Simulation summary

Q: What does r2SCAN give for In2Au5Ge2 (C2/m, monoclinic)?
A: The colour CIELAB (L*) is 87, the colour CIELAB (a*) is -1, the colour CIELAB (b*) is 0.00 and the colour CIELAB (C*) is 1.

Q: What does r²SCAN+rVV10 give for C14H13BrN2PdS (P-1)?
A: The electron density of states mass is 9.2 m_e, the effective density of conduction states at 300 K is 7e+20 per cm³, the distance to the next conduction band is 0.07 eV, the hole mass is 6.7 m_e, the hole density of states mass is 6.5 m_e and the effective density of valence states at 300 K is 4.2e+20 per cm³.